Calculated properties

crystal, space group, system, method, result
alpha-Al2O3, R-3c, interstitial C, r2SCAN, "d_min(C–O), q = +4 1.30 Å; d_min(C–O), q = 0 1.32 Å; d_min(C–O), q = -2 1.52 Å"
ceria (ceric oxide), -, carbon replacing cerium (C_Ce), r2SCAN, "d_min(C–O), q = +4 1.28 Å; carbon displacement from the lattice site in the +4 charge state 1.34 Å; d_min(C–O), q = 0 1.28 Å; carbon displacement from the lattice site in the 0 charge state 1.36 Å"
ordered Hf₀.₅Zr₀.₅O₂, "Cmmm, orthorhombic", carbon replacing zirconium (C_Zr), DD-RSH-CAM, "d_min(C–O), q = -2 1.17 Å; carbon displacement from the lattice site in the -2 charge state 0.72 Å"
HfO2, Pca21, interstitial C, DD-RSH-CAM, "d_min(C–O), q = +4 1.26 Å; d_min(C–O), q = +2 1.26 Å; d_min(C–O), q = +1 1.34 Å; d_min(C–O), q = 0 1.27 Å; d_min(C–O), q = -1 1.38 Å; d_min(C–O), q = -2 1.45 Å"